First-principles data

CrAl2 intermetallic in Cmcm, neutral chromium vacancy (V_Cr), in the chromium-rich limit, using a cell of 48 atoms; r2SCAN+rVV10; ΔEf 1.18 eV
lanthanum ruthenium germanide LaRuGe in P4/nmm, neutral ruthenium vacancy (V_Ru), 24-site supercell, all Δμ = 0 relative to the elemental phases; PBEsol; ΔEf 1.48 eV
Ni6SiS2 in I4mm, neutral Ni-on-Si antisite, 36-atom cell, from the pure elements; MACE-MPA-0 (machine-learned potential); ΔEf 2.13 eV
tantalum niobium molybdenum carbide TaNbMo2C3 in R3m, neutral niobium vacancy (V_Nb), 28-site supercell, all Δμ = 0 relative to the elemental phases; PBEsol; ΔEf 4.49 eV
C49 TiSi2 in Cmcm, neutral silicon vacancy (V_Si) (8-fold site), in the titanium-rich limit, using a cell of 30 atoms; OFR2 (remark: doubtful: it includes the strain energy of another functional's geometry); ΔEf 0.45 eV
SrZn3Ga intermetallic in I4mm, neutral zinc vacancy (V_Zn) (5-fold site), 25-site supercell, all Δμ = 0 relative to the elemental phases; r2SCAN; ΔEf 1.05 eV
ordered Sn0.6Ge0.4 in C2, neutral tin vacancy (V_Sn) (site 6 of 6), in the germanium-rich limit, using a cell of 30 atoms; r2SCAN; ΔEf 2.32 eV
K2LiAlH6 in Fm-3m, neutral H vacancy, 40-atom cell, from the pure elements; MACE-MPA-0 (machine-learned potential); ΔEf 1.02 eV
Ag2BaSiSTe3 in P1, neutral silver vacancy (V_Ag) (site 2 of 2), 32-site supercell, all Δμ = 0 relative to the elemental phases; PBEsol; ΔEf 0.29 eV
yttrium scandium indium nitride Y3Sc4InN8 in P-4m2, neutral scandium vacancy (V_Sc) (site 1 of 3), 32-site supercell, all Δμ = 0 relative to the elemental phases; MACE-MPA-0 (machine-learned potential); ΔEf 7.82 eV
titanium tantalum carbide Ti4TaC4 in I4/m, neutral native carbon interstitial (C_i), 36-site supercell, all Δμ = 0 relative to the elemental phases; PBEsol; ΔEf -2.28 eV
TiCo2Al5 intermetallic in I4/mmm, neutral aluminum vacancy (V_Al) (13-fold site), 32-site supercell, all Δμ = 0 relative to the elemental phases; PBEsol; ΔEf 3.08 eV
ZnWF6 in R-3, neutral Zn vacancy, 32-atom cell, from the pure elements; GAM; ΔEf -1.12 eV
Fe15Pd intermetallic in Pm-3m, neutral iron vacancy (V_Fe) (site 2 of 4), in the iron-rich limit, using a cell of 32 atoms; PBEsol; ΔEf 2.20 eV
Mg3Cd2HgTe6 in P3m1, neutral Cd-on-Mg antisite (site 3 of 3), 48-atom cell, from the pure elements; r2SCAN; ΔEf 0.99 eV
lanthanum copper silicide LaCu6Si2 in P4/mmm, neutral silicon vacancy (V_Si), 36-site supercell, all Δμ = 0 relative to the elemental phases; r2SCAN; ΔEf 2.06 eV